Computed values

gallium mononitride, Ca$_{\mathrm{Ga}}$–Ca$_{\mathrm{Ga}}$, charge -1, spin 1/2, about Cs symmetry, nucleus: Ca with 4 N at 2.20 to 2.24 Å, part of the defect, 2.24 Å from the atom with the most spin by r2SCAN on HSE06 geometries (remark: the isotropic part lacks core polarization) → isotropic ⁴³Ca hyperfine coupling a -11.4 MHz, anisotropic ⁴³Ca hyperfine constant b (A∥ = a + 2b) -6.00 MHz
α-cristobalite SiO2(101) with 4.9 single silanols per nm², surface O atom (bonded to Si, and to Sb of the adsorbate; 0.4 Å below the adsorbate-free surface's top heavy atom) beside the adsorbed product of the step O-SbCl2* + Se(SiMe3)2 → O-SbCl(Se(SiMe3))* + SiMe3Cl (earlier: SbCl3 binds at O-H and loses Cl as HCl), coverage 0.61 per nm² by r2SCAN+rVV10 (remark: the product may have lower forms) → interatomic distance between bonded O and Si atoms 1.60 Å, substrate–adsorbate bond distance d(O–Sb) 1.96 Å
monoclinic hafnium(IV) oxide, C$_{\mathrm{O}}$–Ta$_{\mathrm{Hf}}$, charge 0, spin 1/2, on the O site with 4 Hf at a mean 2.20 Å, about C1 symmetry, nucleus: O with 3 Hf at 2.04 to 2.15 Å, 2.9 Å from the atom with the most spin by HSE06 (remark: this charge is never the stable one) → p-orbital spin population in the atom's PAW sphere 0.020 electrons
Se-doped AlP (F-43m, 3.8×10²⁰ cm⁻³, 1.56% of P sites substituted), periodic charge-neutral doping, pristine r2SCAN lattice constants, SOC not included by HSE06 on r2SCAN geometries (remark: not checked against measurements) → Fermi level position above the conduction band edge of the undoped host in the rigid-band approximation (RBA) at the same electron count 0.241 eV, electronic density of states at E$_{F}$ from the undoped band structure, rigidly filled with the same number of conduction electrons 2.6e+21 per eV per cm³
a single Hf adatom at a close-packed step of Ta(110) by transition-state theory on r2SCAN+rVV10 with PBEsol's prefactor (remark: this method missed its lab check on barriers; the program warned about an electronic state; the slab's magnetism may be an artefact) → hopping rate per path for step descent at 25 °C 1.4e-16 s⁻¹, hopping rate per path for step descent at 100 °C 6.2e-11 s⁻¹, hopping rate per path for step descent at 250 °C 0.00017 s⁻¹, hopping rate per path for step descent at 400 °C 0.62 s⁻¹
InGaZnO$_{4}$ (R3m) with [Zr_In] = 4.9×10²⁰ cm⁻³ (4% of all In sites), gallium and zinc occupying different crystal layers, neutral dopant superlattice, r2SCAN cell parameters of the undoped host, SOC excluded by LAK on r2SCAN geometries (remark: not checked against measurements) → penetration of the Fermi level into the conduction band of the impurity-free host with as many electrons in a uniform positive background 0.763 eV
CH* on Al/Cu-terminated θ-CuAl$_{2}$(101), surface cell area 1.41 nm² by rev-vdW-DF2 (remark: not checked against measurements; the surface itself rearranges; may be far too high, as forms that rebuild the surface were set aside) → ΔE$_{f}$ per adsorbate at 8.5 nm^-2 vs. CH$_{4}$(g) and H$_{2}$(g), mean 1.60 eV, ΔE$_{f}$ per adsorbate at 9.2 nm^-2 vs. CH$_{4}$(g) and H$_{2}$(g), mean 1.62 eV
(0001)-oriented AlN with three-quarters of a monolayer of fluorine atoms, referenced to the topmost aluminum layer, Cl atom (bonded to Al of the surface) of reacted SiMe3Cl (split into C3H9Si (on F) and Cl (on Al)), adsorbed at a surface density of 1.00 × 10¹⁴ per cm² by PBEsol ΔSCF on r2SCAN+rVV10 geometries (remark: not checked against measurements; the slab has an unscreened polarization field; other products may be lower) → Cl 2p3/2 core-electron binding energy (CEBE) shift referenced to Cl attached to Si in an isolated Si(CH3)3Cl molecule -0.60 eV
anatase titanium(IV) oxide in I4$_{1}$/amd, substitutional vanadium impurity at the Ti site, charge -1, spin 1, about C2v symmetry, nucleus: Ti with 6 O at 1.93 to 2.01 Å, 3.0 Å from the atom with the most spin, mean of 2 alike by PBEsol on HSE06 geometries (remark: hardly checked against measurements for such a metal) → ⁴⁷Ti Fermi contact term a$_{iso}$ -2.29 MHz, ⁴⁷Ti anisotropic hyperfine coupling b (A∥ = a + 2b) -0.08 MHz
interstitial C transport along the Σ5 (210)[001] symmetric tilt grain boundary of CsCl-prototype RuAl by r2SCAN (remark: not checked against measurements) → diffusion barrier along [001] 0.78 eV, diffusion barrier along [1-20] 2.45 eV, lowest-direction migration energy relative to bulk -0.93 eV, migration barrier in the easiest direction minus the bulk's, plus the segregation energy -1.54 eV
tetragonal P42/nmc ZrO$_{2}$ with Be substituting 3.12% of the cation sites and charge-compensating vacancies on 1.56% of the O sites, -2% biaxial strain relative to the polar phase's (001) plane, lowest-energy orientation for this phase, one Zr$_{31}$BeO$_{63}$ SQS cell by PBEsol (remark: the same calculation in r2SCAN+rVV10 missed its lab check) → energy relative to the polar o-phase (Pca2_1) film -24.2 meV per formula unit
amorphous mixed oxide of indium, gallium and zinc in the atomic proportions 5:1:6, O atom (neighbours Zn at 1.95 Å (which has 4 O), Zn at 2.18 Å (5 O), Zn at 2.21 Å (5 O), In at 2.29 Å (6 O)), quenched sample no. 5, free of defects, convolved with a 1 eV broadening function, energies calibrated on the observed peak of ZnO by LAK with a full core hole on r2SCAN geometries (remark: such values missed their lab check; a learned potential made the glass) → O K-edge XANES onset energy at σ = 0.25 Mb 531.41 eV, center of gravity of the O K-edge absorption from 528 to 548 eV 537.90 eV, energy of the 1st of 3 peaks in the oxygen K-edge X-ray absorption spectrum 534.0 eV, hν at the 2nd of 3 O K-edge absorption maxima 537.2 eV, energy position of peak 3 of 3 in the O K-edge absorption spectrum 544.4 eV